Simulation summary

[r2SCAN meta-GGA] In2Ga3As4Sb (#160), (0001) in-plane biaxial strain of +1%: unit cell dimension a = 4.235 Å, cell length c = 51.55 Å, theoretical density = 5.353 g/cm3, mean NN distance = 2.546 Å, minimum first-shell coordination distance d_min of Sb = 2.653 Å, d_max from Sb to its first coordination shell = 2.732 Å
[r2SCAN meta-GGA] Al2Sn2Se3S (#42), uniaxial [010] strain of -4.5%: unit cell dimension a = 6.234 Å, lattice parameter b = 10.67 Å, cell length c = 12.17 Å, theoretical density = 4.598 g/cm3, mean NN distance = 2.482 Å, minimum first-shell coordination distance d_min of Se = 2.400 Å
[r2SCAN meta-GGA] HfNbC2 (#166): unit cell dimension a = 3.217 Å, cell length c = 15.81 Å, theoretical density = 10.38 g/cm3, mean NN distance = 2.267 Å, minimum first-shell coordination distance d_min of C = 2.256 Å, d_max from C to its first coordination shell = 2.299 Å
[r2SCAN meta-GGA] Ag2CdGeTe4 (#121): unit cell dimension a = 6.361 Å, cell length c = 12.76 Å, theoretical density = 5.863 g/cm3, mean NN distance = 2.693 Å